Computed values

[PBEsol on HSE06 geometries] alpha-alumina, Ca–Si complex (CaAl–SiAl), charge -1, spin 1/2, about C1 symmetry, nucleus: Al with 6 O at 1.83 to 2.02 Å, 3.43 Å from the atom with the most spin (remark: this charge is never the stable one; the isotropic part lacks core polarization): isotropic ²⁷Al hyperfine coupling a = 41.2 MHz, axial ²⁷Al hyperfine coupling b (A∥ = a + 2b) = 1.54 MHz
[HSE06 on r2SCAN geometries] 1.56 at.% Mg-substituted Ge (Fd-3m, impurity density 6.8×10²⁰ cm⁻³), periodically repeated neutral dopants, lattice constants fixed at the undoped r2SCAN values, no SOC, L-point conduction band edge (remark: not checked against measurements): shift on doping of the lowest level into which the conduction band edge splits = 0.043 eV, spectral weight of the lowest level into which the conduction band edge splits = 73 %, shift on doping of the second-lowest level into which the conduction band edge splits = 0.309 eV, spectral weight of the second-lowest level into which the conduction band edge splits = 11 %